Within r²SCAN, cleavage fracture on a (111) plane decorated with C_Si substitutional defects in elemental silicon (Fd-3m) (1.95 C atoms/nm² (1 per 4 primitive in-plane cells), charge-neutral supercell, cleavage plane between atomic layers 2.36 Å apart, C in the crystal prior to cleavage) (remark: on a k-mesh that may miss the band edges) is found to have a theoretical band gap (with any defect levels) of 0.37 eV. Within r²SCAN, an ordered alloy with Mn substituting for 1 of 8 Al atoms in aluminium nitride (P6_3mc) (WZ structure, P3m1 Al7MnN8 cell, charge state q = 0, (10-10)[-12-10] shear loading, other σij = 0) (remark: on a k-mesh that may miss the band edges) is found to have a theoretical band gap (from the highest filled to the lowest empty level, so zero if the guest adds carriers, at 17.5% shear strain) of 0.00 eV, a theoretical band gap (from the highest filled to the lowest empty level, so zero if the guest adds carriers, at 21% shear strain) of 0.00 eV, a theoretical band gap (from the highest filled to the lowest empty level, so zero if the guest adds carriers, at 21.9% shear strain) of 0.00 eV, a theoretical band gap (from the highest filled to the lowest empty level, so zero if the guest adds carriers, at 22.8% shear strain) of 0.00 eV and a theoretical band gap (from the highest filled to the lowest empty level, so zero if the guest adds carriers, at 24.5% shear strain) of 0.00 eV. the Σ21 (111) twist grain boundary in diamond-cubic C was studied in HSE (remark: from thin grains and few k-points, so it can be tenths of an eV off), where its theoretical band gap equals 5.61 eV, its highest occupied level relative to the bulk valence band maximum equals -0.13 eV and its lowest empty level relative to the bulk conduction band minimum equals 0.15 eV. Ge (Fd-3m) (under a constant hydrostatic tension of 2 GPa, in tension along [100], other stresses relaxed, stress and strain counted from the hydrostatic state) was studied in HSE06 on r²SCAN geometries (remark: on a coarse k-mesh that may miss the band edges), where its band gap (at r2SCAN's highest stress) equals 0.00 eV.